First-principles data

Calculations on Pca2₁ ZrO2 with 6.25% Sc on cation sites, compensated by vacancies on 1.56% of O sites (clamped to the polar phase's (111) plane at +1% biaxial strain, in its own lowest orientation, one quasi-random Zr30Sc2O63 cell) with DFT-PBEsol (remark: not checked against measurements) yield a shortest cell edge in the pseudocubic setting of 5.064 angstrom, a bpc (apc ≤ bpc ≤ cpc) of 5.103 angstrom and a longest pseudocubic lattice parameter of 5.266 angstrom.
With DFT-PBEsol, we obtain for ZrO2:Be (3.12 cat%) in the monoclinic P21/c phase with compensating V_O on 1.56% of sites (clamped to the polar phase's (111) plane at +2% biaxial strain, in its own lowest orientation, one quasi-random Zr31BeO63 cell) (remark: not checked against measurements) a shortest cell edge in the pseudocubic setting of 4.951 angstrom, a bpc (apc ≤ bpc ≤ cpc) of 5.125 angstrom and a longest pseudocubic lattice parameter of 5.334 angstrom.
With DFT-PBEsol, we obtain for tetragonal (P42/nmc) HfO2 with C on 6.25% of the cation sites (stress-free, one quasi-random Hf30C2O64 cell) (remark: not checked against measurements; the tetragonal cell is distorted, and is tetragonal only on average) a shortest cell edge in the pseudocubic setting of 5.044 angstrom, a bpc (apc ≤ bpc ≤ cpc) of 5.083 angstrom and a longest pseudocubic lattice parameter of 5.174 angstrom.
Calculations on ZrO2:Ba (3.12 cat%) in the monoclinic P21/c phase with compensating V_O on 1.56% of sites (clamped to the polar phase's (001) plane at +3% biaxial strain, in its own lowest orientation, one quasi-random Zr31BaO63 cell) with DFT-r2SCAN (remark: not checked against measurements) yield a shortest cell edge in the pseudocubic setting of 5.141 angstrom, a bpc (apc ≤ bpc ≤ cpc) of 5.227 angstrom and a longest pseudocubic lattice parameter of 5.467 angstrom.
Calculations on antipolar orthorhombic (Pbca) HfO2 with Zr on 25% of the cation sites, with the dopants filling adjacent cation planes in turn, normal to the polar phase's a axis (stress-free, Hf24Zr8O64 cell) with r2SCAN+rVV10 yield a shortest cell edge in the pseudocubic setting of 5.001 angstrom, a bpc (apc ≤ bpc ≤ cpc) of 5.056 angstrom and a longest pseudocubic lattice parameter of 5.230 angstrom.
With DFT-HSE06, we obtain for 6.25 cat.% Y + 3.12 cat.% Ce co-doped tetragonal Hf0.5Zr0.5O2 (P42/nmc) with compensating O vacancies on 1.56% of O sites (stress-free, one quasi-random Zr15Hf14Y2CeO63 cell) (remark: not checked against measurements) a shortest cell edge in the pseudocubic setting of 5.098 angstrom, a bpc (apc ≤ bpc ≤ cpc) of 5.111 angstrom and a longest pseudocubic lattice parameter of 5.176 angstrom.
With DFT-r2SCAN, we obtain for monoclinic (P21/c) HfO2 with Al on 6.25% of the cation sites and compensating vacancies on 1.56% of the O sites (clamped to the polar phase's (111) plane at +3% biaxial strain, in its own lowest orientation, one quasi-random Hf30Al2O63 cell) (remark: not checked against measurements) a shortest cell edge in the pseudocubic setting of 4.975 angstrom, a bpc (apc ≤ bpc ≤ cpc) of 5.146 angstrom and a longest pseudocubic lattice parameter of 5.282 angstrom.
With r2SCAN+rVV10, we obtain for tetragonal (P42/nmc) Hf0.5Zr0.5O2 with Ti on 12.5% of the cation sites (stress-free, one quasi-random Hf14Zr14Ti4O64 cell) (remark: not checked against measurements; the tetragonal cell is distorted, and is tetragonal only on average) a shortest cell edge in the pseudocubic setting of 5.044 angstrom, a bpc (apc ≤ bpc ≤ cpc) of 5.047 angstrom and a longest pseudocubic lattice parameter of 5.226 angstrom.